{"compound": "orthorhombic Ti3AlO", "space_group": "Cmcm, no. 63", "system": "(130) facet, top layer Al, then 3 Ti", "method": "r²SCAN", "surface energy [J/m2]": 1.81}
{"compound": "hexagonal Rh6Sn5B2", "space_group": "P-62m, no. 189", "system": "(0001) facet, top layer a half-occupied layer of Sn2B, then 3 Rh", "method": "r²SCAN", "tensile surface stress averaged over directions [N/m]": -0.1}
{"compound": "rhombohedral Al3O3N", "space_group": "R-3m, no. 166", "system": "magnesium on the aluminum site (MgAl), site 3a at 0 0 0", "method": "r2SCAN with HSE06 band edges", "remark": "further charges may be stable", "emission width at 300 K (electron capture at charge 0) [eV]": 0.79}
{"compound": "InGa2N3", "space_group": "Cmc21", "system": "O on N's site, site 4a at 0 0.19 0.59", "method": "r2SCAN with HSE06 band edges", "transition level above valence band (+1/0) [eV]": 2.15, "transition level below conduction band (+1/0) [eV]": 0.02}
{"compound": "orthorhombic (H3O)LiSO4", "space_group": "Pna2_1, no. 33", "system": "nitrogen on the oxygen site (NO), site 4a at 0.01 0.3 0.47, in the growth that favours it most", "method": "r2SCAN with HSE06 band edges", "formation energy with Fermi level at valence band top (charge +1) [eV]": 1.07, "formation energy with Fermi level at valence band top (charge 0) [eV]": 2.90, "formation energy with Fermi level at valence band top (charge -1) [eV]": 5.12}
{"compound": "CaSn2N2", "space_group": "R-3m", "method": "r2SCAN+rVV10", "layer ionisation energy [eV]": 5.92, "layer electron affinity [eV]": 3.75, "layer thickness between outermost nuclei [Å]": 5.54, "layer strain when freed [%]": -0.2, "layer spacing in the crystal [Å]": 9.43, "shortest contact between layers [Å]": 4.35}
{"compound": "orthorhombic Ba4P2O", "space_group": "Cmce, no. 64", "system": "(110) facet, top layer Ba, then Ba and P", "method": "r2SCAN+rVV10", "calculated gap at face [eV]": 1.20}
{"compound": "monoclinic BaMnFeF7", "space_group": "P2_1/c, no. 14", "system": "(10-2) facet, top layer F, then F, F and F", "method": "r2SCAN+U", "calculated gap at face [eV]": 1.80}
{"compound": "tetragonal BeZnSi2As4", "space_group": "I-4, no. 82", "system": "praseodymium on the zinc site (PrZn), in the growth that favours it most", "method": "r2SCAN with HSE06 band edges", "formation energy with Fermi level at valence band top (charge +1) [eV]": 2.54, "formation energy with Fermi level at valence band top (charge -1) [eV]": 5.46, "formation energy with Fermi level at valence band top (charge -2) [eV]": 7.65, "formation energy with Fermi level at valence band top (charge -3) [eV]": 9.73}
{"compound": "3C-SiC", "space_group": "F-43m", "system": "C vacancy, in the growth that favours it most", "method": "r2SCAN with HSE06 band edges", "formation energy with Fermi level at valence band top (charge +2) [eV]": 0.59}
{"compound": "triclinic CaHfTi2O7", "space_group": "P-1, no. 2", "system": "lithium on the calcium site (LiCa), site 2i at 0.0 0.25 0.01", "method": "r2SCAN with HSE06 band edges", "unpaired electrons (charge +2)": 1, "unpaired electrons (charge +1)": 0.00, "unpaired electrons (charge -1)": 0.00}
{"compound": "monoclinic Cu5Si2S7", "space_group": "Cc, no. 9", "system": "neutral vacancy on the copper sublattice (VCu), site 4a at 0.21 0.34 0.07, Cu-rich", "method": "r²SCAN", "unrelaxed formation energy [eV]": 1.02, "change of net moment [μB]": 0.0}
{"compound": "lithiowodginite (LiTa3O8)", "system": "tantalum-on-lithium antisite (TaLi), in the growth that favours it most", "method": "r2SCAN with HSE06 band edges", "remark": "further charges may be stable", "formation energy with Fermi level in mid gap [eV]": -5.06}
{"compound": "CaSi(BO3)2", "space_group": "R-3", "system": "Ca vacancy, in the growth that favours it most", "method": "r2SCAN with HSE06 band edges", "formation energy with Fermi level at valence band top (charge +1) [eV]": 4.55, "formation energy with Fermi level at valence band top (charge 0) [eV]": 5.57, "formation energy with Fermi level at valence band top (charge -1) [eV]": 6.33, "formation energy with Fermi level at valence band top (charge -2) [eV]": 8.81}
{"compound": "monoclinic Na5Hf2F13", "space_group": "C2/m, no. 12", "system": "hafnium-on-sodium antisite (HfNa), site 2a at 0 0 0", "method": "r2SCAN with HSE06 band edges", "zero phonon line (hole capture at charge +2) [eV]": 5.79, "relaxation energy (hole capture at charge +2) [eV]": 1.67, "mean phonon energy (hole capture at charge +2) [meV]": 57, "lower bound on the Huang Rhys factor (hole capture at charge +2)": 29.5, "classical barrier to nonradiative capture (hole capture at charge +2) [eV]": 2.54, "emission peak if radiative (hole capture at charge +2) [eV]": 4.12}
{"compound": "wurtzite AlN", "system": "pair made of lithium on the aluminum site and lithium on the aluminum site (LiAl–LiAl)", "method": "HSE", "remark": "the host may rearrange around Li_Al–Li_Al(0); Li_Al–Li_Al can rearrange into a lower defect", "net spin moment (charge 0) [μB]": 0}